amorphous InGaZnO4 quenched at 3 K/ps, Ga atom (bonded to 4 O; 3.17 Å from the defect) at an O vacancy holding two H (charge +2; as one H on metal and a hydroxyl; the missing O was bonded to 2 In and 1 Zn; nearest metals In at 2.1 Å, Zn at 2.1 Å, In at 2.2 Å, Ga at 2.9 Å and Zn at 3.4 Å) / r2SCAN meta-GGA (remark: such values missed their lab check; a learned potential made the glass) / C_Q(⁷¹Ga): -18.7 MHz / quadrupolar asymmetry parameter ηQ: 0.79